Computed values

Formula & Space group & Case & Method & Calculated band gap [eV] \\
\hline
ordered Mg0.25Cd0.75S0.5Se0.5 & R3m, No. 160 & -2% biaxial strain in the (0001) plane & r2SCAN+SOC & 0.32 \\
Lu3As2S & P-3m1, No. 164 & on the lattice of Sc3As2S & LDA & 0.00 \\